First-principles data

r2SCAN meta-GGA predicts that HfWO5 in Pmn2_1, No. 31 (-1% biaxial strain parallel to (100)) has a largest Hf–ligand distance in the first coordination shell of 2.096 Å and a lattice strain Δd/d_0 of the (100) planes of 0.642 %.
PBE+D3(BJ) gives ordered HfS1.2Se0.8 in Cm, No. 8 (-2% biaxial strain parallel to (001)) a largest Hf–ligand distance in the first coordination shell of 2.657 Å and a lattice strain Δd/d_0 of the (001) planes of 0.744 %.
GGA-PBEsol gives Hf2WTiO8 in Cmm2 (-3.6% uniaxial strain along [001]) a largest Hf–ligand distance in the first coordination shell of 2.093 Å and a ⟨ε_⊥⟩ of 1.233 %.
r2SCAN meta-GGA predicts that FeB-type hafnium monosilicide in Pnma, No. 62 (uniaxially strained by -2% along [100]) has a largest Hf–ligand distance in the first coordination shell of 2.842 Å and a ⟨ε_⊥⟩ of 0.590 %.
GGA-PBE gives Cu2CdHfO4 in C2/m, No. 12 (+2% biaxial strain parallel to (001)) a largest Hf–ligand distance in the first coordination shell of 2.148 Å and a lattice strain Δd/d_0 of the (001) planes of -2.513 %.
GGA-PBE gives Ba3HfTi2O9 in Amm2, No. 38 (uniaxially strained by -1% along [001]) a largest Hf–ligand distance in the first coordination shell of 2.143 Å and a ⟨ε_⊥⟩ of 0.145 %.
GGA-PBE predicts that ordered Zr0.25Hf0.5Ti0.25S2 in C222, No. 21 has a largest Hf–ligand distance in the first coordination shell of 2.525 Å.
GGA-PBE gives ordered Hf0.25Zr0.75O2 in Amm2, No. 38 (+0.75% biaxial strain parallel to (001)) a largest Hf–ligand distance in the first coordination shell of 2.074 Å and a lattice strain Δd/d_0 of the (001) planes of -0.296 %.